Computed values

A Cl atom (bonded to Zr; accepting an H bond from O; one of 4 alike) of intact adsorbed ZrCl4 on (101) face of alpha-cristobalite SiO₂ with 2.4 O-bound trimethylsilyl groups and 2.4 OH groups per square nanometre (coverage 0.61 × 10¹⁴ cm⁻²) was studied in r2SCAN ΔSCF on r2SCAN+rVV10 geometries (remark: not checked against measurements; one of several forms of this termination), where its core-level Cl 2p3/2 binding-energy shift (relative to Cl bonded to Zr in gaseous ZrCl4) equals -1.96 eV, its initial-state part of the Cl 2p3/2 shift (relative to Cl bonded to Zr in gaseous ZrCl4) equals -1.05 eV and its final-state (screening) part of the Cl 2p3/2 shift (relative to Cl bonded to Zr in gaseous ZrCl4) equals -0.91 eV.
A Cl atom (bonded to Zr, and to Ru of the surface; one of 2 alike) of intact adsorbed ZrCl4 on Ru(0001)-p(2×2)-O (θ = 1/4, hcp sites) (coverage 0.99 × 10¹⁴ cm⁻²) was studied in r2SCAN ΔSCF on r2SCAN+rVV10 geometries (remark: not checked against measurements), where its core-level Cl 2p3/2 binding-energy shift (relative to Cl bonded to Zr in gaseous ZrCl4, after adding the adsorbate-free surface's work function) equals -2.31 eV, its initial-state part of the Cl 2p3/2 shift (relative to Cl bonded to Zr in gaseous ZrCl4, after adding the adsorbate-free surface's work function) equals 0.15 eV and its final-state (screening) part of the Cl 2p3/2 shift (relative to Cl bonded to Zr in gaseous ZrCl4, after adding the adsorbate-free surface's work function) equals -2.46 eV.
A Cl atom (in Cl3Si; bonded to Si; one of 2 alike) of reacted SiCl4 (split into Cl3Si (on Al and O) and Cl (on Al)) on bare α-Al2O3(0001) (coverage 0.73 per nm²) was studied in r2SCAN ΔSCF on r2SCAN+rVV10 geometries (remark: not checked against measurements; other products may be lower), where its core-level Cl 2p3/2 binding-energy shift (relative to Cl bonded to Si in gaseous SiCl4) equals -1.60 eV, its initial-state part of the Cl 2p3/2 shift (relative to Cl bonded to Si in gaseous SiCl4) equals -0.71 eV and its final-state (screening) part of the Cl 2p3/2 shift (relative to Cl bonded to Si in gaseous SiCl4) equals -0.89 eV.